Computed values

## A-site-ordered perovskite CaCu3Mn4O12, neutral oxygen vacancy, 40-atom supercell
HSE06 results
remark: doubtful
theoretical largest energy gap near the Fermi level: 0.842 eV
theoretical HOMO-LUMO gap: 0.000 eV
total spin magnetic moment of the cell: 20 μ_B
maximum local spin moment: 3.442 μ_B

## As3 Ge1 La2 Pd4 in P-4m2, #115, neutral interstitial arsenic, 30-atom supercell
rev-vdW-DF2 results
DOS within ~0.4 eV of E_F: 0.399 states/eV per atom

## I2 O2 Sr2 Zn1 in I4/mmm, #139, free-standing 2D crystal, 1 layer thick
rVV10 results
cleavage energy: 0.32 J/m^2

## As4 Cu3 Mg1 Sr2 in P-4m2, #115, germanium atom occupying an arsenic lattice site (site 2 of 3), 1/16 substitution
HSE06 results
DOS within ~0.4 eV of E_F: 0.121 states/eV per atom

## Ba3Mg2 in P4/mmm
r²SCAN results
DOS within ~0.2 eV of E_F: 0.987 states/eV per atom

## Fe2 Mn2 Ni1 Pd3 in F222, #22
PBEsol results
mean atomic volume: 13.1 A^3/atom

## Cr4 Fe1 in C2/m, #12, (010) surface plane, t_film = 8.0 Å
PBEsol results
DOS within ~0.2 eV of E_F: 1.209 states/eV per atom
spin polarisation of the electronic states near the Fermi level: 10.01 %
maximum local spin moment: 2.013 μ_B

## 4H-SiC in P63mc
HSE06 results
theoretical largest energy gap near the Fermi level: 3.167 eV
theoretical HOMO-LUMO gap: 3.167 eV
experiment: band gap = 3.25 eV (4H, 300 K)